r2SCAN meta-GGA gives LaIrCuAl5 (Imm2) a second-order elastic constant C11 of 175 GPa, a second-order elastic constant C12 of 70.7 GPa, a second-order elastic constant C13 of 49.1 GPa, a second-order elastic constant C22 of 188 GPa, a second-order elastic constant C23 of 77.9 GPa and a second-order elastic constant C33 of 164 GPa.

r2SCAN meta-GGA gives Y2HfNbN4 (P2/m) a mean atomic volume of 12.6 Å³ per atom.

r2SCAN meta-GGA predicts that Sr2Ca6IrPt (Fm-3m) has a real dielectric function ε1(633 nm) of -4.2 and an imaginary relative permittivity (2nk) at 633 nm of 10.

r2SCAN meta-GGA gives Sc4Ru5Ga (P4/mmm) a Vzz at the Ga nucleus of -2.53 ×10²¹ V/m², an EFG asymmetry parameter η at the Ga site of 0.00, an abs(CQ) for Ga of 10.5 MHz and a max. NQR freq. (Ga) of 5.23 MHz.

r2SCAN meta-GGA predicts that BaNpTaO6 (P-31c) has an in-plane (ab) hole effective mass of 7.0 m0.

r2SCAN meta-GGA gives CaCuZnGe2 (I-4m2) an average partial charge on calcium by Bader partitioning of 1.41 e, an average partial charge on copper by Bader partitioning of -0.12 e, an average partial charge on zinc by Bader partitioning of 0.18 e and an average partial charge on germanium by Bader partitioning of -0.73 e.

r2SCAN meta-GGA gives Li2Mg6Pd (P-3m1) a reflectivity for light of wavelength 450 nm of 75 %, a reflectivity for light of wavelength 550 nm of 77 %, a reflectivity for light of wavelength 633 nm of 77 % and a reflectivity for light of wavelength 650 nm of 76 %.

r²SCAN+U gives La4Co3RuO12 (P-1) a conduction-band effective mass of 4.10 m0.

r²SCAN+rVV10 predicts that Sn2GeS4 (Cm) has a mh* (22° from c*) of 0.12 m0, an effective mass of holes in the b direction of 0.43 m0 and an effective hole mass mh parallel to [10−1] of 1.6 m0.

r2SCAN meta-GGA gives CaAl4S7 (Pmn21) an energy separation between the two highest valence bands of 0.00 eV.

r2SCAN meta-GGA predicts that LaZr2 (Cmcm) has a width of the hyperbolic frequency range of 0.00 eV and a mean imaginary part of the interband dielectric function from 800 to 2500 nm of 64.

r2SCAN meta-GGA predicts that Nb3Mn3C (I41md) has a niobium 4d occupation number per atom of 4.2, a centroid of the occupied Nb 4d PDOS (EF = 0) of -2.37 eV, a manganese 3d occupation number per atom of 5.6, a centroid of the occupied Mn 3d PDOS (EF = 0) of -2.78 eV, a carbon 2p occupation number per atom of 3.2 and a centroid of the occupied C 2p PDOS (EF = 0) of -4.03 eV.

r2SCAN meta-GGA predicts that Mg3Rh2Sn2 (R-3m) has a mean imaginary part of the interband dielectric function from 800 to 2500 nm of 16.

HSE06 hybrid DFT gives MgGe2VO6 (P21/c) a theoretical Eg^dir of 1.37 eV.

r2SCAN meta-GGA predicts that Ce2NbWN6 (P21/c) has an unscreened intraband plasma energy of 2.23 eV, a lowest principal unscreened plasma frequency of 2.08 eV, a lowest plasmon frequency of 13.94 eV, a fraction of incident sunlight absorbed by an opaque specimen of 59 %, a daylight transmission at 10 nm thickness of 30 % and a width of the hyperbolic frequency range of 0.00 eV.

r²SCAN shifted to the HSE06 gap predicts that La2AgAlS5 (Cmc21) has a theoretical absorption onset relative to the band gap of 0.10 eV, a direct absorption edge (α = 10 μm⁻¹) of 3.44 eV, an optical absorption coefficient for vertical transitions at a wavelength of 589 nm of 0.00 per μm and a photovoltaic efficiency limit of a 0.5 μm film from direct optical transitions of 15.9 %.

r²SCAN+rVV10 shifted to the HSE06 gap gives AgNb2PS10 (C2/c) a refractive index (589 nm, nearly ⊥ bc plane) of 2.67, a real part of the refractive index for E ∥ b at 589 nm of 2.80 and an index of refraction at 589 nm for light polarized 5° from the c-axis of 3.03.

r2SCAN meta-GGA gives LiInMo2O8 (C2/c) a hole mass 7° off the c-axis of 2.7 m0, a hole effective mass at 7 degrees from the direction perpendicular to the bc plane of 5.1 m0 and an effective mass of holes in the b direction of 5.5 m0.

r2SCAN meta-GGA gives Si64F (P-43m) a N_3p(EF) of Si in states/(eV·Si atom) of 0.099 and a N_2p(EF) of F in states/(eV·F atom) of 0.021.

r2SCAN meta-GGA predicts that CsAcTiO4 (P21/m) has an energy above hull (E_hull) of 68 meV/atom, a cohesion energy of 6.03 eV per atom, a crystal density of 5.16 g/cm³ and an E_form (SOC) of -3.133 eV per atom.

r²SCAN+SOC gives Cd3In2Br8 (C2/m) a spin splitting ΔEVB of 0.00 meV, a linear-in-k valence-band spin-splitting parameter of 0.00 eV Å, an energy separation of the spin-split conduction bands of 0.00 meV and a spin-splitting coefficient αCB of 0.00 eV Å.

r²SCAN+rVV10 gives K2C4O2S2·2H2O (P21/c) a NN H–O separation of 0.97 angstrom, a NN C–O separation of 1.24 angstrom, a shortest C–C bond length of 1.46 angstrom, a NN C–S separation of 1.67 angstrom and a NN K–O separation of 2.66 angstrom.

r2SCAN meta-GGA gives Ba2AuSi3 (Fmmm) a reflectivity for light of wavelength 450 nm of 40 %, a reflectivity for light of wavelength 550 nm of 42 %, a reflectivity for light of wavelength 633 nm of 41 % and a reflectivity for light of wavelength 650 nm of 40 %.

r²SCAN+rVV10 gives Ba2PdSn (R3m) a ρλ product along the least favorable axis of 73.1 ×10⁻¹⁶ Ω m² and a current spin polarization of 27 %.

r2SCAN meta-GGA gives SrIr2Sn2 (I4/mmm) a Vzz at the Sr nucleus of 7.87 ×10²¹ V/m², an EFG asymmetry parameter η at the Sr site of 0.00, an abs(CQ) for Sr of 58.0 MHz, a max. NQR freq. (Sr) of 9.67 MHz, a Vzz at the Sn nucleus of -2.93 ×10²¹ V/m² and an EFG asymmetry parameter η at the Sn site of 0.00.

r2SCAN meta-GGA predicts that LuPd2Ge (Pnma) has an ε2^inter(0.5 eV) of 45, an ε2^inter(0.75 eV) of 34, an ε2^inter(1 eV) of 27, an ε2^inter(1.25 eV) of 26, an ε2^inter(1.5 eV) of 26 and an ε2^inter(2 eV) of 22.

r2SCAN meta-GGA gives La6CoRh2Au (R3) a mean atomic volume of 29.7 Å³ per atom.

r2SCAN meta-GGA gives Ni3In (I4/mmm) a plasma energy of 3.35 eV, a Fermi-surface rms average of vF of 2.47 ×10⁵ m/s, a ρλ of 14.3 ×10⁻¹⁶ Ω m², an ωp,min of 3.07 eV, a largest principal plasma frequency of 3.85 eV and a resistivity–mean free path product along the best axis of 10.5 ×10⁻¹⁶ Ω m².

r2SCAN meta-GGA predicts that Hf4MoS (C2/m) has a mean atomic volume of 20.0 Å³ per atom.

r2SCAN meta-GGA predicts that Ba3ZrNb2O9 (P-3m1) has an on-site magnetic moment m_Nb of 0.11 μ_B.

r2SCAN meta-GGA gives SrMo6Se8 (R-3) a N_4d(EF) of Sr in states/(eV·Sr atom) of 0.11, a N_4d(EF) of Mo in states/(eV·Mo atom) of 0.90 and a N_4p(EF) of Se in states/(eV·Se atom) of 0.33.

r2SCAN meta-GGA predicts that IrCu3 (P4/nmm) has a real dielectric function ε1(633 nm) of -14 and an imaginary relative permittivity (2nk) at 633 nm of 26.